Relaxed structures from a DFT study of Fe on Al's site in Ga3AlAs4 (P-43m)

They can include metastable forms and reference structures, such as a clean host or a free molecule. Learned potentials proposed many of the starting structures, and made any amorphous part.

A periodic cell (Al5As24FeGa18, charge -1, atomic moments summing to 3.6 μB), relaxed in r2SCAN:
48
Lattice="-5.6712 -5.6712 5.6712 -5.6712 5.6712 5.6712 -5.6712 0 -11.3425" pbc="T T T"
As -7.081 1.414 -7.102
Ga -8.522 -2.838 -5.652
Al -5.667 0.008 -5.679
Ga -8.517 2.835 -5.703
As -9.951 -4.264 -4.281
As -7.085 -1.403 -4.257
As -9.926 1.419 -4.256
Ga -11.321 -2.839 -2.851
Ga -5.672 -2.821 -2.832
Ga -8.508 0.01 -2.837
Ga -2.819 0.022 -2.819
Ga -11.369 2.832 -2.842
As -7.093 -4.247 -1.419
As -9.928 -1.402 -1.413
As -4.246 -1.417 -1.413
As -12.773 1.414 -1.41
As -7.084 1.427 -1.418
As -9.927 4.256 -1.426
Ga -8.508 -2.821 -0.002
Al -11.353 0.007 0.003
Al -5.662 0.007 -0.004
Fe -0.003 0.001 0.003
Ga -8.508 2.849 -0.002
As -9.922 -4.247 1.416
As -12.769 -1.417 1.412
As -7.086 -1.402 1.411
As -9.931 1.428 1.416
As -4.242 1.415 1.408
As -7.089 4.255 1.424
Ga -11.343 -2.821 2.829
Ga -5.694 -2.839 2.847
Ga -14.196 0.022 2.816
Ga -8.508 0.01 2.834
Ga -2.816 -0.026 2.814
Ga -5.645 2.834 2.84
As -4.252 -1.414 4.25
As -7.062 -4.265 4.278
As -9.931 -1.402 4.254
As -7.088 1.418 4.253
As -4.288 4.262 4.283
Ga -8.494 -2.84 5.646
Al -11.35 0.007 5.678
Al -5.673 -0.004 5.671
Ga -8.499 2.833 5.699
As -7.094 -1.415 7.09
As -9.935 1.413 7.1
As -7.059 4.257 7.061
Ga -8.528 -0.026 8.525

A periodic cell (Al5As24FeGa18, charge +1), relaxed in r2SCAN:
48
Lattice="-5.6712 -5.6712 5.6712 -5.6712 5.6712 5.6712 -5.6712 0 -11.3425" pbc="T T T"
Ga -8.492 0.035 -8.511
As -7.101 1.44 -7.071
Ga -8.518 -2.844 -5.708
Al -5.681 0.001 -5.653
Ga -8.53 2.867 -5.643
As -10.02 -4.34 -4.347
As -7.112 -1.436 -4.26
As -9.918 1.416 -4.25
As -12.77 -1.404 -4.241
As -4.237 1.412 -4.233
Ga -11.308 2.867 -2.862
Ga -11.374 -2.847 -2.85
Ga -8.495 -0.005 -2.827
Ga -2.825 -0.028 -2.818
Ga -5.663 2.83 -2.828
As -9.918 -1.442 -1.438
As -4.275 -1.412 -1.416
As -12.756 1.441 -1.447
As -7.083 1.415 -1.409
As -9.93 4.269 -1.411
As -15.687 -1.307 -1.318
Ga -8.507 -2.854 -0.006
Al -11.339 0 -0.03
Al -5.678 0 0.029
Ga -8.507 2.834 -0.004
As -1.344 -1.319 1.328
As -12.741 -1.414 1.413
As -7.096 -1.446 1.433
As -9.928 1.413 1.405
As -4.263 1.443 1.446
As -7.085 4.269 1.408
Ga -5.64 -2.845 2.846
Ga -14.188 -0.03 2.814
Ga -8.518 -0.008 2.822
Ga -11.35 2.828 2.822
Ga -5.707 2.87 2.86
As -4.244 -1.406 4.242
As -12.775 1.41 4.227
As -7.097 1.416 4.248
As -6.995 -4.339 4.346
As -9.9 -1.438 4.256
Al -11.332 -0.001 5.649
Ga -8.49 2.863 5.638
Fe -5.68 -5.66 5.679
Ga -8.493 -2.846 5.705
Al -5.673 0.013 5.671
As -9.917 1.438 7.073
Ga -8.524 0.034 8.509

A periodic cell (Al5As24FeGa18, charge +1, atomic moments summing to 2.1 μB), relaxed in r2SCAN with forces of up to 0.24 eV/Å left:
48
Lattice="-5.6712 -5.6712 5.6712 -5.6712 5.6712 5.6712 -5.6712 0 -11.3425" pbc="T T T"
As -7.094 1.415 -7.091
Ga -8.491 -2.842 -5.716
Al -5.672 0.001 -5.664
Ga -8.488 2.85 -5.667
As -9.963 -4.317 -4.344
As -7.107 -1.424 -4.268
As -9.914 1.433 -4.271
Ga -11.366 -2.871 -2.868
Ga -5.683 -2.834 -2.851
Ga -14.148 0.007 -2.851
Ga -11.307 2.882 -2.881
Ga -8.501 0.008 -2.838
Ga -2.858 -0.037 -2.817
As -9.918 -1.441 -1.451
As -12.738 1.444 -1.463
As -7.105 -4.25 -1.44
As -4.293 -1.419 -1.405
As -15.596 -1.325 -1.352
As -7.083 1.417 -1.409
As -9.921 4.271 -1.42
Ga -8.511 -2.841 -0.003
Al -11.328 0.007 -0.038
Al -5.688 0.004 0.038
Ga -8.503 2.838 -0.002
As -9.915 -4.252 1.436
As -12.725 -1.418 1.401
As -7.098 -1.446 1.45
As -1.419 -1.319 1.36
As -9.926 1.419 1.406
As -7.09 4.275 1.423
As -4.281 1.445 1.457
Ga -11.332 -2.831 2.846
Ga -14.16 -0.041 2.815
Ga -8.515 0.007 2.835
Ga -2.864 0.014 2.848
Ga -5.65 -2.872 2.866
Ga -5.701 2.881 2.877
As -9.914 -1.415 4.265
As -4.262 -1.418 4.259
As -7.097 1.431 4.267
As -7.067 -4.311 4.354
Ga -8.531 -2.836 5.708
Al -11.345 0.008 5.662
Al -5.672 0.013 5.672
Ga -8.519 2.853 5.657
Fe -5.674 5.647 5.666
As -7.083 -1.418 7.081
As -9.917 1.417 7.094

A periodic cell (Al5As24FeGa18, charge +1, atomic moments summing to 3.6 μB), relaxed in r2SCAN with forces of up to 0.14 eV/Å left:
48
Lattice="-5.6712 -5.6712 5.6712 -5.6712 5.6712 5.6712 -5.6712 0 -11.3425" pbc="T T T"
As -7.121 1.434 -7.071
Ga -8.506 -2.87 -5.704
Al -5.697 0 -5.667
Ga -8.515 2.881 -5.644
As -9.934 -4.329 -4.255
As -7.113 -1.441 -4.264
As -9.928 1.435 -4.262
As -4.27 1.423 -4.264
Ga -14.133 0.007 -2.879
Ga -2.876 -0.014 -2.868
Ga -11.363 -2.87 -2.842
Ga -8.506 0.002 -2.848
Ga -11.296 2.88 -2.843
As -12.737 1.429 -1.454
As -7.078 -4.245 -1.411
As -9.921 -1.434 -1.444
As -4.28 -1.401 -1.424
As -15.605 -1.327 -1.407
As -7.089 1.413 -1.422
As -9.915 4.275 -1.397
Ga -8.512 -2.837 -0.003
Al -11.322 0.005 -0.017
Al -5.693 -0.001 0.019
Fe -0.004 0 0.001
Ga -8.501 2.827 -0.003
As -12.736 -1.4 1.419
As -7.098 -1.439 1.441
As -1.417 -1.326 1.419
As -9.918 1.417 1.419
As -4.284 1.432 1.447
As -7.095 4.28 1.4
Ga -5.654 -2.871 2.838
Ga -11.339 -2.832 2.839
Ga -8.508 0.003 2.845
Ga -11.346 2.835 2.827
Ga -5.712 2.88 2.839
Ga -14.139 -0.017 2.865
Ga -2.883 0.022 2.874
As -7.09 -4.328 4.263
As -9.905 -1.434 4.263
As -4.275 -1.439 4.268
As -7.084 1.434 4.26
Ga -8.495 2.882 5.634
Ga -8.512 -2.869 5.692
Al -11.32 0.006 5.663
Al -5.672 0.011 5.672
As -7.072 -1.44 7.069
As -9.892 1.434 7.076

A periodic cell (Al5As24FeGa18, charge +3, atomic moments summing to 2.3 μB), relaxed in r2SCAN:
48
Lattice="-5.6712 -5.6712 5.6712 -5.6712 5.6712 5.6712 -5.6712 0 -11.3425" pbc="T T T"
Ga -8.523 0.064 -8.486
As -7.095 1.441 -7.073
Ga -8.49 -2.816 -5.73
Al -5.681 0.001 -5.652
Ga -8.503 2.849 -5.608
As -9.957 -4.305 -4.299
As -7.103 -1.436 -4.257
As -9.915 1.412 -4.254
As -12.765 -1.404 -4.243
Ga -2.867 -0.048 -2.86
Ga -11.388 -2.828 -2.833
Ga -8.489 -0.017 -2.826
Ga -11.265 2.85 -2.842
Ga -5.667 2.82 -2.823
As -7.095 -4.25 -1.436
As -9.91 -1.443 -1.435
As -4.284 -1.405 -1.42
As -15.642 -1.343 -1.359
As -12.747 1.442 -1.441
As -7.088 1.413 -1.417
As -9.925 4.274 -1.401
Ga -8.507 -2.86 -0.006
Al -11.325 0.001 -0.026
Al -5.691 0.001 0.024
Ga -8.505 2.819 -0.007
As -9.92 -4.248 1.425
As -12.729 -1.405 1.416
As -7.1 -1.445 1.43
As -1.393 -1.357 1.374
As -9.917 1.412 1.413
As -4.271 1.445 1.442
As -7.091 4.276 1.399
Ga -5.631 -2.828 2.829
Ga -8.522 -0.022 2.822
Ga -11.344 2.816 2.816
Ga -5.753 2.849 2.837
Ga -14.149 -0.053 2.853
As -4.253 -1.41 4.242
As -7.06 -4.307 4.3
As -9.912 -1.435 4.254
As -7.101 1.41 4.252
Al -11.333 0.001 5.649
Ga -8.512 2.847 5.607
Fe -5.68 -5.661 5.68
Ga -8.523 -2.818 5.726
Al -5.672 0.012 5.671
As -9.924 1.437 7.079
Ga -8.491 0.065 8.483

A periodic cell (Al5As24FeGa18, charge -3, atomic moments summing to 2.3 μB), relaxed in r2SCAN:
48
Lattice="-5.6712 -5.6712 5.6712 -5.6712 5.6712 5.6712 -5.6712 0 -11.3425" pbc="T T T"
As -7.08 1.402 -7.125
Al -5.663 0.016 -5.688
Ga -8.52 2.841 -5.748
Ga -8.552 -2.862 -5.61
As -9.987 -4.34 -4.321
As -7.08 -1.378 -4.258
As -9.931 1.441 -4.264
Ga -11.279 -2.874 -2.879
Ga -5.672 -2.795 -2.824
Ga -14.182 -0.056 -2.816
Ga -8.518 0.019 -2.842
Ga -2.808 0.049 -2.808
Ga -11.409 2.838 -2.844
As -7.092 -4.238 -1.407
As -9.946 -1.379 -1.407
As -4.233 -1.414 -1.402
As -12.787 1.416 -1.392
As -7.083 1.43 -1.428
As -9.931 4.259 -1.438
Ga -8.506 -2.778 -0.004
Al -11.363 0.013 0.016
Al -5.658 0.014 -0.017
Ga -8.507 2.864 -0.003
As -9.916 -4.238 1.401
As -12.782 -1.417 1.404
As -7.071 -1.378 1.406
As -1.383 -1.384 1.384
As -9.934 1.433 1.421
As -4.235 1.417 1.395
As -7.087 4.259 1.435
Ga -11.342 -2.8 2.82
Ga -2.834 -0.053 2.811
Ga -14.203 0.046 2.807
Ga -8.5 0.022 2.834
Ga -5.609 2.842 2.847
Ga -5.73 -2.873 2.873
As -7.021 -4.336 4.318
As -9.933 -1.38 4.254
As -4.272 -1.441 4.268
As -7.085 1.437 4.264
Ga -8.464 -2.866 5.604
Al -11.352 0.014 5.687
Al -5.673 -0.013 5.673
Ga -8.498 2.836 5.742
Fe -5.677 5.623 5.677
As -7.071 -1.448 7.071
As -9.935 1.4 7.122
As -9.967 -1.374 9.962

A periodic cell (Al5As24FeGa18, charge -2, atomic moments summing to 2.7 μB), relaxed in r2SCAN with forces of up to 0.10 eV/Å left:
48
Lattice="-5.6712 -5.6712 5.6712 -5.6712 5.6712 5.6712 -5.6712 0 -11.3425" pbc="T T T"
As -7.087 1.411 -7.11
Al -5.674 0.008 -5.688
Ga -8.529 2.849 -5.731
Ga -8.541 -2.857 -5.636
As -9.976 -4.306 -4.304
As -7.087 -1.404 -4.257
As -9.931 1.43 -4.261
As -12.706 4.298 -4.304
Ga -11.305 -2.857 -2.868
Ga -11.395 2.845 -2.854
Ga -5.671 -2.817 -2.826
Ga -8.515 0.016 -2.844
Ga -2.808 0.044 -2.814
As -7.088 -4.247 -1.409
As -9.932 -1.399 -1.415
As -4.239 -1.415 -1.415
As -12.776 1.411 -1.409
As -7.083 1.424 -1.417
As -9.929 4.254 -1.428
Ga -8.51 -2.818 -0.001
Al -11.361 0.006 0.005
Al -5.655 0.006 -0.002
Ga -8.507 2.854 -0.002
As -9.929 -4.249 1.41
As -12.779 -1.415 1.414
As -7.084 -1.402 1.413
As -9.931 1.427 1.416
As -4.237 1.413 1.409
As -7.088 4.254 1.427
Ga -11.346 -2.816 2.823
Ga -2.815 -0.053 2.808
Ga -14.207 0.043 2.815
Ga -8.501 0.017 2.84
Ga -5.705 -2.856 2.864
Ga -5.621 2.846 2.852
As -7.035 -4.305 4.3
As -9.928 -1.403 4.253
As -4.259 -1.417 4.26
As -7.086 1.431 4.26
As -4.308 4.302 4.302
Ga -8.473 -2.857 5.628
Fe -5.671 -5.669 5.67
Al -11.345 0.006 5.685
Al -5.675 -0.004 5.672
Ga -8.489 2.849 5.727
As -7.085 -1.422 7.083
As -9.93 1.41 7.104
Ga -8.528 -0.052 8.529

A periodic cell (Al5As24FeGa18, atomic moments summing to 4.3 μB), relaxed in r2SCAN:
48
Lattice="-5.6712 -5.6712 5.6712 -5.6712 5.6712 5.6712 -5.6712 0 -11.3425" pbc="T T T"
As -7.088 1.423 -7.09
Ga -8.512 -2.834 -5.674
Al -5.674 0.003 -5.67
Ga -8.513 2.839 -5.672
As -9.942 -4.265 -4.268
As -7.091 -1.416 -4.254
As -9.926 1.416 -4.254
Ga -11.344 -2.833 -2.842
Ga -5.67 -2.83 -2.837
Ga -8.503 0.004 -2.836
Ga -2.837 0.003 -2.835
Ga -11.338 2.84 -2.838
As -7.089 -4.248 -1.419
As -9.923 -1.414 -1.421
As -4.256 -1.413 -1.415
As -12.764 1.421 -1.421
As -7.086 1.421 -1.416
As -9.925 4.261 -1.417
Ga -8.508 -2.831 -0.002
Al -11.345 0.004 -0.005
Al -5.672 0.004 0.004
Fe -0.003 0.001 0.002
Ga -8.508 2.84 -0.003
As -9.926 -4.248 1.416
As -12.759 -1.413 1.413
As -7.092 -1.415 1.419
As -9.928 1.421 1.414
As -4.252 1.423 1.419
As -7.091 4.26 1.415
Ga -11.345 -2.83 2.833
Ga -5.671 -2.833 2.839
Ga -14.179 0.004 2.831
Ga -8.512 0.004 2.833
Ga -2.829 -0.001 2.83
Ga -5.676 2.841 2.835
As -7.073 -4.266 4.267
As -9.925 -1.415 4.252
As -4.252 -1.413 4.251
As -7.088 1.416 4.251
As -4.277 4.271 4.273
Ga -8.504 -2.834 5.669
Al -11.343 0.002 5.669
Al -5.673 0.001 5.671
Ga -8.502 2.839 5.668
As -7.094 -1.412 7.091
As -9.928 1.423 7.088
As -7.071 4.267 7.071
Ga -8.516 0.001 8.509

A periodic cell (Al5As24FeGa18, charge +2, atomic moments summing to 1.4 μB), relaxed in r2SCAN:
48
Lattice="-5.6712 -5.6712 5.6712 -5.6712 5.6712 5.6712 -5.6712 0 -11.3425" pbc="T T T"
Ga -8.489 0.049 -8.512
As -7.088 1.444 -7.082
As -9.994 4.318 -7.016
Ga -8.5 -2.821 -5.726
Al -5.674 0.003 -5.663
Ga -8.513 2.849 -5.632
As -9.987 -4.296 -4.329
As -7.098 -1.431 -4.268
As -9.911 1.407 -4.256
As -12.771 -1.401 -4.24
Ga -11.283 2.843 -2.853
Ga -11.373 -2.823 -2.838
Ga -8.486 -0.014 -2.833
Ga -2.844 -0.044 -2.838
Ga -5.657 2.826 -2.831
As -9.908 -1.435 -1.43
As -4.275 -1.418 -1.419
As -12.757 1.437 -1.441
As -7.079 1.413 -1.421
As -9.924 4.267 -1.416
Ga -8.501 -2.856 -0.011
Al -11.332 0.002 -0.028
Al -5.674 0.006 0.017
Ga -8.5 2.827 -0.013
As -9.909 -4.257 1.426
As -12.734 -1.415 1.407
As -7.09 -1.439 1.415
As -9.916 1.413 1.403
As -4.252 1.444 1.435
As -7.087 4.266 1.406
Ga -5.639 -2.827 2.832
Ga -14.169 -0.045 2.823
Ga -8.518 -0.021 2.813
Ga -11.344 2.821 2.81
Ga -5.726 2.846 2.843
As -4.241 -1.402 4.229
As -12.771 1.416 4.223
As -7.098 1.402 4.241
As -7.024 -4.302 4.323
As -9.913 -1.427 4.252
Al -11.341 0.002 5.649
Ga -8.498 2.839 5.616
Fe -5.677 -5.662 5.677
Ga -8.509 -2.82 5.706
Al -5.67 0.009 5.667
As -7.031 4.298 7.016
As -9.931 1.44 7.074
Ga -8.515 0.053 8.491

A periodic cell (Al5As24FeGa18, charge +2, atomic moments summing to 2.9 μB), relaxed in r2SCAN with forces of up to 0.20 eV/Å left:
48
Lattice="-5.6712 -5.6712 5.6712 -5.6712 5.6712 5.6712 -5.6712 0 -11.3425" pbc="T T T"
As -7.104 1.427 -7.078
Ga -8.487 -2.843 -5.724
Al -5.683 -0.003 -5.66
Ga -8.493 2.855 -5.644
As -9.956 -4.31 -4.306
As -7.11 -1.434 -4.264
As -9.918 1.431 -4.268
As -4.257 1.423 -4.244
Ga -11.279 2.872 -2.855
Ga -11.381 -2.86 -2.847
Ga -8.498 0 -2.837
Ga -2.878 -0.044 -2.844
Ga -5.669 2.837 -2.825
As -12.741 1.441 -1.465
As -7.093 -4.245 -1.431
As -9.916 -1.441 -1.446
As -4.293 -1.413 -1.41
As -15.598 -1.315 -1.379
As -7.084 1.413 -1.412
As -9.917 4.278 -1.408
Ga -8.514 -2.849 -0.003
Al -11.326 0.008 -0.035
Al -5.691 0.001 0.037
Ga -8.5 2.828 -0.003
As -12.726 -1.409 1.404
As -7.103 -1.448 1.446
As -1.423 -1.314 1.39
As -9.922 1.417 1.408
As -7.092 4.284 1.412
As -4.279 1.441 1.457
Ga -5.634 -2.861 2.846
Ga -14.14 -0.046 2.84
Ga -8.517 0 2.834
Ga -11.348 2.831 2.819
Ga -5.724 2.871 2.847
Ga -2.874 0.031 2.869
As -7.072 -4.312 4.318
As -9.91 -1.427 4.262
As -4.265 -1.421 4.261
As -7.092 1.432 4.262
Ga -8.516 2.858 5.633
Ga -8.531 -2.841 5.714
Al -11.333 0.005 5.657
Al -5.673 0.012 5.672
Fe -5.673 5.645 5.671
As -7.08 -1.422 7.078
As -9.909 1.427 7.084
Ga -8.467 0.018 8.468

A periodic cell (Al11As48FeGa36, charge -2, atomic moments summing to 2.7 μB), relaxed in r2SCAN:
96
Lattice="5.6712 11.3425 5.6712 5.6712 5.6712 -11.3425 -5.6712 11.3425 -5.6712" pbc="T T T"
As 1.411 15.594 -12.783
Ga 2.823 14.18 -11.359
Al -0.004 16.998 -11.359
Ga 2.839 19.847 -11.344
As 4.253 9.906 -9.93
As 1.413 12.752 -9.938
As -1.422 15.592 -9.928
As 4.258 15.586 -9.932
As 1.411 18.422 -9.934
As 4.257 21.267 -9.924
Ga 5.715 8.471 -8.531
Ga 2.843 11.326 -8.522
Ga -0.014 14.154 -8.506
Ga 5.689 14.179 -8.494
Ga 2.843 17.006 -8.512
Ga -0.004 19.839 -8.507
Ga 5.68 19.843 -8.507
Ga 2.837 22.68 -8.496
Ga 5.619 25.532 -8.535
As 4.255 7.076 -7.103
As 1.416 9.92 -7.095
As 7.087 9.93 -7.087
As -1.43 12.747 -7.088
As 4.259 12.747 -7.089
As 1.414 15.588 -7.101
As 7.112 15.589 -7.086
As 4.266 18.415 -7.088
As 1.415 21.259 -7.087
As 7.09 21.268 -7.092
As 4.254 24.091 -7.072
Ga 2.837 8.483 -5.686
Al -0.016 11.325 -5.676
Al 5.675 11.329 -5.663
Ga 2.836 14.168 -5.676
Al 0.009 17 -5.669
Al 5.695 16.996 -5.67
Ga 2.849 19.837 -5.671
Ga 8.533 19.811 -5.717
Al 5.671 22.664 -5.678
Ga -2.859 14.143 -5.629
Ga 8.537 14.189 -5.615
As 1.405 7.081 -4.261
As -1.44 9.923 -4.262
As 4.242 9.917 -4.258
As -4.31 12.71 -4.312
As 1.41 12.751 -4.263
As -1.414 15.6 -4.257
As 4.258 15.588 -4.258
As 9.975 15.639 -4.303
As 1.425 18.417 -4.269
As 7.108 18.416 -4.26
As 4.269 21.257 -4.261
As 7.076 12.746 -4.248
Ga -2.868 11.386 -2.869
Ga 8.534 16.947 -2.86
Ga 5.685 19.823 -2.854
Ga 2.821 5.655 -2.83
Ga -0.017 8.509 -2.849
Ga 2.831 11.335 -2.83
Ga 0 14.176 -2.833
Ga 5.673 14.166 -2.824
Ga -2.819 17.019 -2.82
Ga 2.847 17.008 -2.836
Ga 0.057 19.859 -2.806
Ga 2.814 22.619 -2.81
As 1.414 4.236 -1.419
As -1.416 7.08 -1.417
As 4.254 7.076 -1.414
As 1.412 9.915 -1.415
As 4.257 12.744 -1.407
As -1.413 12.754 -1.415
As 1.42 15.595 -1.416
As 7.084 15.587 -1.404
As -1.409 18.442 -1.41
As 4.272 18.419 -1.419
As 1.369 21.311 -1.37
Ga 2.808 19.861 -0.055
Al 0 5.649 0
Ga 2.849 8.508 0.017
Al 0 11.342 -0.001
Al 5.673 11.325 0.022
Ga 2.837 14.172 0.008
Ga 8.49 14.153 0.012
Al 0.004 17.019 0.002
Al 5.665 16.993 -0.001
Fe 0 22.668 -0.001
As 1.415 7.08 1.413
As 4.259 9.918 1.439
As 7.085 12.744 1.433
As 1.413 12.751 1.411
As 4.252 15.597 1.418
As 1.412 18.443 1.41
Ga 2.822 17.015 2.822
Ga 2.867 11.382 2.866
Ga 5.629 14.138 2.86
As 4.307 12.705 4.305

A periodic cell (Al11As48FeGa36, charge -1, atomic moments summing to 3.5 μB), relaxed in r2SCAN:
96
Lattice="5.6712 11.3425 5.6712 5.6712 5.6712 -11.3425 -5.6712 11.3425 -5.6712" pbc="T T T"
As 1.418 15.598 -12.768
Al 0 17.009 -11.351
Al 0.006 11.343 -11.35
Ga 2.833 14.18 -11.349
Ga 2.842 19.855 -11.34
As 4.262 9.912 -9.931
As 1.422 12.756 -9.926
As -1.42 15.596 -9.93
As 4.257 15.593 -9.927
As 1.417 18.428 -9.931
As 4.262 21.275 -9.926
Ga 5.698 8.483 -8.522
Ga 2.847 11.331 -8.514
Ga -0.009 14.169 -8.51
Ga 5.685 14.182 -8.502
Ga 2.839 17.012 -8.509
Ga 0.001 19.846 -8.508
Ga 5.678 19.852 -8.507
Ga 2.838 22.687 -8.503
Ga 5.647 25.536 -8.523
As 4.255 7.083 -7.096
As 1.414 9.927 -7.091
As 7.086 9.925 -7.086
As -1.426 12.752 -7.093
As 4.258 12.758 -7.091
As 1.415 15.59 -7.094
As 7.104 15.597 -7.088
As 4.262 18.425 -7.09
As 9.941 18.395 -7.069
As 1.415 21.269 -7.087
As 7.089 21.269 -7.086
As 4.257 24.103 -7.084
Al -0.004 5.67 -5.666
Ga 2.836 8.5 -5.682
Al -0.011 11.338 -5.676
Al 5.672 11.339 -5.669
Ga 2.837 14.175 -5.672
Al 0.006 17.013 -5.676
Al 5.688 17.011 -5.674
Ga 2.84 19.846 -5.676
Ga 8.523 19.827 -5.695
Ga -2.844 14.157 -5.647
Ga 8.524 14.19 -5.644
As 1.417 7.088 -4.253
As -1.426 9.927 -4.256
As 4.251 9.921 -4.256
As -4.265 12.727 -4.272
As 1.411 12.755 -4.259
As 7.083 12.752 -4.254
As -1.408 15.6 -4.26
As 4.26 15.598 -4.26
As 9.939 15.625 -4.27
As 1.418 18.429 -4.26
As 7.099 18.425 -4.254
As 4.272 21.263 -4.272
Ga 2.827 5.66 -2.83
Ga -0.007 8.51 -2.842
Ga 2.836 11.343 -2.835
Ga -2.839 11.372 -2.841
Ga 0.002 14.182 -2.834
Ga 5.673 14.177 -2.835
Ga -2.826 17.012 -2.831
Ga 2.842 17.015 -2.839
Ga 8.511 16.98 -2.84
Ga 5.676 19.841 -2.845
Ga 0.027 19.865 -2.821
Ga 2.834 22.646 -2.837
As 1.415 4.238 -1.413
As -1.417 7.084 -1.419
As 4.251 7.085 -1.419
As 1.417 9.922 -1.419
As -1.405 12.762 -1.406
As 4.256 12.757 -1.415
As 1.418 15.603 -1.416
As 7.076 15.596 -1.404
As -1.414 18.441 -1.417
As 4.262 18.426 -1.417
As 1.407 21.296 -1.402
Al 0.001 5.663 -0.003
Ga 2.841 8.51 0.008
Al 0.003 11.341 -0.001
Al 5.672 11.341 0.009
Ga 2.838 14.183 0.001
Ga 8.496 14.17 0.003
Al 0.004 17.027 0
Ga 2.823 19.863 -0.027
Fe 0.003 22.678 0.001
As 1.419 7.082 1.417
As 4.256 9.926 1.424
As 1.41 12.763 1.404
As 7.089 12.752 1.426
As 4.258 15.596 1.42
As 1.418 18.442 1.416
Ga 2.844 11.373 2.839
Ga 2.829 17.012 2.83
Ga 5.648 14.152 2.854

A periodic cell (Al11As48FeGa36, charge -2, atomic moments summing to 2.8 μB), relaxed in r2SCAN:
96
Lattice="5.6712 11.3425 5.6712 5.6712 5.6712 -11.3425 -5.6712 11.3425 -5.6712" pbc="T T T"
As 1.412 15.595 -12.779
Ga 2.822 14.18 -11.361
Al -0.005 17.001 -11.358
Ga 2.843 19.852 -11.345
As 4.259 9.9 -9.934
As 1.417 12.752 -9.93
As -1.426 15.588 -9.932
As 4.256 15.584 -9.931
As 1.417 18.421 -9.935
As 4.256 21.271 -9.922
Ga 5.718 8.475 -8.531
Ga 2.846 11.32 -8.525
Ga -0.018 14.157 -8.509
Ga 5.69 14.18 -8.497
Ga 2.84 17.005 -8.511
Ga 0.001 19.838 -8.507
Ga 5.682 19.848 -8.512
Ga 2.832 22.68 -8.493
Ga 5.624 25.536 -8.535
As 4.257 7.077 -7.105
As 1.411 9.917 -7.098
As 7.084 9.929 -7.079
As -1.433 12.748 -7.088
As 4.255 12.749 -7.095
As 1.414 15.581 -7.098
As 7.109 15.591 -7.083
As 4.265 18.419 -7.093
As 1.415 21.255 -7.078
As 7.084 21.27 -7.087
As 4.255 24.092 -7.078
Ga 2.834 8.485 -5.691
Al -0.015 11.331 -5.679
Al 5.669 11.335 -5.664
Ga 2.836 14.166 -5.672
Al 0.009 17.006 -5.675
Al 5.693 17.005 -5.672
Ga 2.847 19.834 -5.667
Ga 8.533 19.812 -5.722
Al 5.67 22.674 -5.676
Ga -2.858 14.145 -5.625
Ga 8.538 14.191 -5.62
As 1.413 7.08 -4.254
As -1.434 9.925 -4.261
As 4.246 9.909 -4.259
As -4.307 12.708 -4.307
As 1.408 12.749 -4.255
As 7.081 12.744 -4.251
As -1.406 15.601 -4.259
As 4.266 15.583 -4.259
As 9.977 15.635 -4.303
As 1.421 18.415 -4.262
As 7.115 18.412 -4.259
As 4.269 21.257 -4.261
Ga -0.018 8.508 -2.85
Ga -2.868 11.386 -2.869
Ga 8.536 16.948 -2.858
Ga 5.682 19.82 -2.858
Ga 2.819 5.649 -2.826
Ga 2.833 11.333 -2.833
Ga -0.002 14.181 -2.829
Ga 5.676 14.163 -2.825
Ga -2.821 17.012 -2.822
Ga 2.851 17.008 -2.841
Ga 0.052 19.863 -2.807
Ga 2.814 22.618 -2.808
As 1.411 4.227 -1.413
As -1.42 7.078 -1.421
As 4.249 7.078 -1.417
As 1.413 9.913 -1.417
As -1.414 12.75 -1.415
As 4.25 12.747 -1.407
As 1.422 15.6 -1.417
As 7.082 15.587 -1.404
As -1.411 18.436 -1.413
As 4.266 18.421 -1.419
As 1.37 21.305 -1.368
Al -0.001 5.652 -0.003
Ga 2.847 8.509 0.017
Al -0.001 11.34 -0.002
Al 5.673 11.333 0.02
Ga 8.486 14.15 0.008
Ga 2.832 14.177 0.009
Al 0.004 17.023 0.002
Al 5.668 17.003 -0.004
Ga 2.809 19.864 -0.049
Fe 0.002 22.672 -0.001
As 1.418 7.075 1.417
As 4.261 9.92 1.435
As 1.413 12.745 1.411
As 7.085 12.742 1.442
As 4.257 15.598 1.412
As 1.416 18.439 1.415
Ga 2.823 17.008 2.821
Ga 2.866 11.382 2.864
Ga 5.622 14.14 2.86
As 4.305 12.701 4.304
